According to the RPA on parting layers (on PBEsol's orbitals, with r2SCAN+rVV10's spacing and relaxation), lizardite-1T (Mg3Si2O5(OH)4) has an exfoliation energy by the RPA of 27.1 meV/Å².
At the r²SCAN level, Al9As8N [#1] shows a bulk modulus of 82 GPa.
At the HSE level, Sr2AgAuO4 [#12] shows a volume of 15.7 Å³ per atom.
At the r²SCAN level, a Mg2PN3(100) slab [#36] (remark: on (100), C next to Mg, H to N) shows an energy of CH4's fragments side by side in r2SCAN of 0.07 eV.
At the r²SCAN level, a Fe3Co7(310) slab [#12] shows a work function of 4.46 eV.
At the r²SCAN level, Mo3Rh4 [Immm] shows a bulk modulus of 287 GPa.
According to r²SCAN, In2SeS2 [#141] (non-spin-polarized) has a calculated least direct gap of 1.26 eV.
According to r²SCAN, Fe6AlSn [P4/mmm] has a bulk modulus of 149 GPa.
At the r²SCAN level, the (100) surface of HfZr2N4 [Pnma] shows a surface energy of 1.44 J/m².
According to r²SCAN, a Zr3O2(10-11) slab [#167] has a work function of 2.91 eV.
According to r²SCAN, a CuSi2Sb3(13-1) slab [#9] has a surface energy of 0.66 J/m².
At the r²SCAN level, La2Ni2Au [Cmmm] shows a density of 9.18 g/cm³, an energy above competing phases of 11 meV/atom, a cohesive energy of 4.62 eV/atom and a states at Fermi level of 0.75 per eV per atom.
According to r2SCAN+rVV10, BiInS3 [#36] has a density of 5.55 g/cm³, an energy above competing phases of 69 meV/atom and a cohesive energy of 3.42 eV/atom.
At the r²SCAN level, Ni7Cu3 [#166] shows a volume of 10.8 Å³ per atom.
According to r2SCAN+rVV10, Eu2MgZn [P4/mmm] has a bulk modulus of 31 GPa.
At the r²SCAN level, Ti3Cu2 [#129] shows a bulk modulus of 137 GPa.
At the the study of doping limits (r2SCAN+rVV10, against HSE06's band edges) level, ZnGaPS [#160] shows a n-type doping limit below the conduction-band bottom of 0.72 eV and a p-type doping limit above the valence-band top of 0.09 eV.
According to r2SCAN+rVV10, Sr3PdAs2 [#62] has a net magnetic moment of 0.00 μB per atom.
At the r²SCAN level, LaCu3Ga4O12 [#204] shows a density of 6.70 g/cm³, an energy above competing phases of 17 meV/atom and a cohesive energy of 4.81 eV/atom.
At the HSE level, Li6HfZr2N6 [#162] shows a calculated least direct gap of 3.44 eV and a calculated band gap with spin-orbit coupling of 2.78 eV.
According to r2SCAN+rVV10, GeI2Br [#12] has a density of 4.22 g/cm³, an energy above competing phases of 12 meV/atom and a cohesive energy of 2.52 eV/atom.
At the r2SCAN+rVV10 level, VNi12Ge3 [P4/mmm] shows an elongation of the equilibrium shape of 1, a flatness of the equilibrium shape of 1.07, a mean surface energy of the equilibrium shape of 2.384 J/m², a formation energy of a 5 nm particle of -0.044 eV per atom and a sphericity of the equilibrium shape of 0.92.
According to r²SCAN, a Ta2Nb2Pd(001) slab [#69] has a surface energy of 1.83 J/m².
According to r2SCAN+rVV10, InCrO3 [R3c] has a bulk modulus of 200 GPa.
At the r2SCAN0 level, beta-Sr2SiO4 [P21/c] shows a formation energy of -3.33 eV per atom. In the lab, it shows a formation enthalpy of -2329 kJ/mol (monoclinic).
According to HSE, SrHf4N6 [#12] has a calculated least direct gap of 1.01 eV and a calculated band gap with spin-orbit coupling of 0.99 eV.
At the r2SCAN+rVV10 level, a Zn2SnSiN4(010) slab [#31] shows a surface energy of 1.43 J/m².
According to r2SCAN+rVV10, Zn4SeS3 [#160] has a binding energy of a hydrogen-like donor of 35.1 meV, an orbital radius of a hydrogen-like donor of 23.6 Å and a static permittivity that screens a point charge of 8.7.
At the r2SCAN+rVV10 level, SiSe [#62] shows a bulk modulus of 22 GPa.
At the r²SCAN level, a Sc2Ir5GaB2(110) slab [#127] (differently terminated) shows a surface energy of 2.43 J/m².
According to HSE, HgNb2O6 [#60] has a calculated band gap of 4.31 eV.
At the r2SCANh level, BiCd2SbO6 [#146] shows a net magnetic moment of 0.00 μB per atom.